With DFT-HSE06, we obtain for GeKLaS₄ (P2₁, No. 4) an optical dielectric constant of 4.37, a refr. index of 2.09, an optical birefringence of 0.249, an electronic zero-frequency reflectivity R(0) of 0.125 and an αel of 23.2 Å³ per formula unit.
Calculations on Au₂O₁₆S₄Sr (C2/c, No. 15) with DFT-HSE06 yield an optical dielectric constant of 2.77, a refr. index of 1.66, an optical birefringence of 0.348, an electronic zero-frequency reflectivity R(0) of 0.062 and an αel of 32.6 Å³ per formula unit.